[RPBE on r2SCAN geometries] Ti2CN in I41/amd, Re migration by the interstitial mechanism, an ordered alloy (remark: not checked against measurements): migration energy along [100] = 1.06 eV, 3D migration barrier = 1.40 eV, formation energy of the highest transition state for Re migration, referenced to bulk Re = 10.56 eV
[HSE06] 4H-SiC in P63mc, B on Si's site next to C on Si's site, in its lowest form at each charge (remark: not checked against measurements): (+/0) CTL above the VBM = 0.39 eV, pressure coefficient of ε(+1/0) − EV = -3 meV/GPa, d(EC − ET)/dp, +1/0 level = 6 meV/GPa
[HSE06 on r2SCAN geometries] amorphous oxide with a metal composition of In:Ga:Zn = 10:1:1, O atom (bonded to 2 In and 1 Zn; 3.71 Å from the defect) at an O vacancy (charge +2; the missing O was bonded to 4 In; nearest metals In at 2.0 Å, In at 2.2 Å, In at 2.3 Å, In at 2.3 Å and Ga at 3.4 Å) (remark: such values missed their lab check; a learned potential made the glass): ¹⁷O NMR quadrupolar coupling parameter C_Q = 6.29 MHz
[r2SCAN with HSE06 band edges] α-calcium fluoride, Er_Ca (remark: a further charge may be stable; this method missed its lab check): maximum stable charge state, q_max = 1 e, lowest stable net charge = 0.00 e
[r2SCAN + T-matrix] β-Ga2O3 in C2/m, interstitial Al, charge +3 (remark: not checked against measurements; the defect's scattering is probably a little low; a charged defect's resonance can depend on the cell's size): lowest phonon scattering resonance frequency (sharp or broad) from phase-shift analysis = 2.8 THz
[r2SCAN+rVV10] otherwise uncovered GaP(110), reaction CH3* + H* → CH4(g) (recombinative desorption) at two top atoms that face each other across a trough (Ga-CH3 and P-H), 1.25 nm² cell (remark: this method missed its lab check on barriers): barrier height ΔE‡ = 1.26 eV, reverse activation energy relative to the adsorbed products = 1.72 eV
[r2SCAN ΔSCF on r2SCAN+rVV10 geometries] ZrO2(-111) (monoclinic, clean surface), C atom (in C2H5; bonded to 3 H and C, and to Zr of the surface) of the adsorbed product of the step ZnEt* → Zn* + Et* (earlier: ZnEt2 dissociates at its bond to Et), coverage 0.75 per nm² (remark: not checked against measurements; the product may have lower forms): core-level C 1s binding-energy shift relative to C bonded to 3 H and C in gaseous ZnEt2 = -0.85 eV, initial-state part of the C 1s shift (relative to C bonded to 3 H and C in gaseous ZnEt2) = 0.63 eV, C 1s CLS, final-state part, vs. C bonded to 3 H and C in ZnEt2(g) = -1.48 eV
[r2SCAN] Ni interstitial in a-Ta3N5, charge 0, mean over cells (remark: a learned potential made the glass; charge or spin leaves the guest in some cells; an electronic state is unsure): Bader charge of Ni in the initial-state minimum before the hop = 0.57 e, total magnetic moment in the initial state of migration = 0.0 μ_B, nearest-neighbour distance of Ni in the initial state of migration = 1.94 Å, E_strain(IS) of the amorphous host, migration = 0.95 eV
[r2SCAN + T-matrix and Boltzmann transport] ZnInGaO4 in R3m, Mg on Zn's site, ordered model, neutral, 1e20 defects/cm³ (remark: this method missed its lab check; the real, disordered material conducts heat much less well): avg. phonon-defect scattering rate (ΔIFC only, f = 0.5 THz) = 0.00060 ns⁻¹, avg. phonon-defect scattering rate (ΔIFC only, f = 1 THz) = 0.010 ns⁻¹, avg. phonon-defect scattering rate (ΔIFC only, f = 1.5 THz) = 0.086 ns⁻¹, avg. phonon-defect scattering rate (ΔIFC only, f = 2 THz) = 0.18 ns⁻¹
[optB88-vdW//rev-vdW-DF2] reaction Hf(N(CH3)2)4* + H* → Hf(N(CH3)2)3* + HN(CH3)2* on Hf/N-terminated HfN(100) (remark: this method puts whole depositions too far uphill): reaction energy at infinite separation of the adsorbed species = 0.40 eV
[transition-state theory with Eckart tunneling on ωB97M-V//ωB97X-D3(BJ)] gas-phase protolysis TaHCp2(OH)2 + H2O → TaCp2(OH)3 + H2 (remark: this method missed its lab check on rates): common logarithm of the limiting high-pressure reaction probability per collision at 100 °C = -14.7, common logarithm of the limiting high-pressure reaction probability per collision at 200 °C = -12.6, common logarithm of the limiting high-pressure reaction probability per collision at 300 °C = -11.1, common logarithm of the limiting high-pressure reaction probability per collision at 400 °C = -10.0
[RPBE on rescaled rev-vdW-DF2 geometries] substitutional Sc impurity at a lattice site 1.2 Å beneath the (110) surface of Cu (remark: the same calculation in rev-vdW-DF2 missed its lab check on pure metals): formation energy of substitutional Sc on the Cu site (referenced to the elemental solids) = -0.37 eV, seg. energy (ref. like site at depth 3.7 Å, negative favors this site) = -0.25 eV
[rev-vdW-DF2] the reaction SiCl4* → SiCl3* + Cl* on Si-terminated PtSi(011) (axes b < a < c) precovered with 5.1 Cl per nm², 1.58 nm² cell (remark: this method missed its lab check on clean surfaces' barriers; the barrier may be too high, as the path starts above the reactants' lowest state; the layer rearranges into a higher form than its reference, and a lower one may exist): activation energy from the adsorbed reactant = 1.91 eV, ETS − E(gas-phase reactant) = 1.65 eV, difference in gas-referenced transition-state energy between the covered and clean surfaces (covered − clean) = 1.52 eV
[LAK on r2SCAN geometries] amorphous Ga-Zn-O with Ga:Zn = 1:5, Ga atom (bonded to 4 O; 3.12 Å from the defect) at an O vacancy (charge 0; the missing O was bonded to 1 Ga and 2 Zn; nearest metals Ga at 1.5 Å, Zn at 1.5 Å, Zn at 1.8 Å, Ga at 3.1 Å and Zn at 3.2 Å) (remark: such values missed their lab check; a learned potential made the glass): ⁷¹Ga C_Q = -10.7 MHz
[r2SCAN on r2SCAN+rVV10 geometries] pristine (101) facet of anatase TiO2, surface Ti atom (bonded to 5 O, and to F of the adsorbate; 0.6 Å below the adsorbate-free surface's top heavy atom) beside reacted SiF4 (split into F3Si (on O and Ti) and F (on Ti)), coverage 0.86 per nm² (remark: other products may be lower): Q_Bader of Ti (ground state) = 2.37 e
[PBEsol ΔSCF on r2SCAN+rVV10 geometries] silanol-terminated SiO2 (α-cristobalite, (101) face) with 4.9 single ≡Si–OH sites per nm², Cl atom (in Cl2H2O2W; bonded to W) of the adsorbed product of the step O-WCl3(OH)* + H2O → O-WCl2(OH)2* + HCl (earlier: WCl5 binds at O-H and loses Cl as HCl, then H2O replaces the grafted group's Cl with OH, releasing HCl), coverage 0.61 per nm² (remark: not checked against measurements; the product may have lower forms): Cl 2p3/2 core-level shift (CLS) from the line of Cl bound to H in gas-phase HCl = -2.56 eV
[HSE06] amorphous HfO2 on amorphous Al2O3, O atom (bonded to 4 Hf at 2.13 to 2.30 Å; 3.4 Å from the defect's centre; 1.4 Å into the amorphous HfO2 from the interface) at interstitial H (charge +1; 1.9 Å into the amorphous HfO2 from the interface) in a stack (remark: one small model of the interface; includes a wider rearrangement of the stack): O IAO charge (ground state) = -0.79 e
[LAK on r2SCAN geometries] amorphous oxide with a metal composition of In:Ga:Zn = 1:1:2, O atom (bonded to 1 In, 1 Ga and 1 Zn; 3.80 Å from the defect) at interstitial H (charge +1; as a hydroxyl; nearest metals Zn at 2.4 Å, In at 2.6 Å, In at 2.7 Å, Zn at 2.9 Å and Zn at 3.0 Å) (remark: such values missed their lab check; a learned potential made the glass): ¹⁷O NMR quadrupolar coupling parameter C_Q = 3.09 MHz
[r2SCAN with a full core hole] amorphous Ga-Zn-O with Ga:Zn = 5:1, O atom (neighbours Ga at 1.91 Å (which has 4 O), Ga at 1.93 Å (4 O), Ga at 2.00 Å (4 O); 2.1 Å from the defect) at an O vacancy (charge +2; the missing O was bonded to 3 Ga; nearest metals Ga at 1.9 Å, Ga at 2.8 Å, Ga at 2.9 Å, Ga at 3.1 Å and Ga at 3.6 Å), 1 eV broadening, energy scale calibrated to ZnO's measured peak (remark: such values missed their lab check; a learned potential made the glass; includes a lasting rearrangement of the glass): O K-edge XANES onset energy at σ = 0.25 Mb = 532.53 eV, O K-edge absorption centroid position in the 528–548 eV window = 538.46 eV, energy position of peak 1 of 2 in the O K-edge X-ray absorption near-edge structure = 533.7 eV, E_peak (O K-edge XAS, 2nd of 2 peaks) = 542.0 eV
[r2SCAN] additional Br atom in a-Ti37Al27C36, in one cell, at the highest saddle of the easiest endless path, with nearby atoms Al 2.35, Ti 2.44, Al 2.60, Ti 2.64, Al 2.69 Å away, without zero-point energy (remark: not checked against measurements; for H in metallic glasses such barriers are mostly above the measured ones; a learned potential made the glass): energy barrier to permeation per permeating atom measured from gas-phase Br2 = 3.98 eV
[RPBE on rescaled r2SCAN geometries] orthorhombic Cu3Al in No. 59, unsupported Ø 0.74 nm nanowire with [001] axial orientation, made, with the a axis shorter than b, 16 atoms per repeat, as Al4Cu12 (remark: not checked against measurements): energy per atom relative to the bulk crystal at 0 K = 0.607 eV atom⁻¹, excess energy per unit nominal surface area at 0 K = 1.43 J/m2
[G0W0@ωB97X-D3(BJ)//ωB97X-D3(BJ)] gaseous c-C5F8, name: octafluorocyclopentene (remark: not checked against measurements): EB of occupied level 19 (numbered from the HOMO, degenerate levels grouped) = 29.0 eV, EB of occupied level 20 (numbered from the HOMO, degenerate levels grouped) = 38.7 eV, EB of occupied level 21 (numbered from the HOMO, degenerate levels grouped) = 40.1 eV, EB of occupied level 22 (numbered from the HOMO, degenerate levels grouped) = 40.9 eV
[ωB97M-V//ωB97X-D3(BJ)] the gas-phase ion-pair formation e⁻ + Ga(NMe2)3 → Ga(NMe2)2⁻ + NMe2⁺ (rearranged) + e⁻ (remark: not checked against measurements): thermochemical threshold at 0 K = 7.24 eV
[DD-PBE0 on HSE06 geometries] monoclinic hafnia, (Zr_Hf–Sr_Hf) defect complex, charge -1, spin 1/2, about C1 symmetry, nucleus: Zr with 7 O at 1.94 to 2.29 Å, part of the defect, 3.84 Å from the atom with the most spin (remark: the isotropic part lacks core polarization): ⁹¹Zr anisotropic hyperfine coupling constant b (A∥ = a + 2b) = -0.09 MHz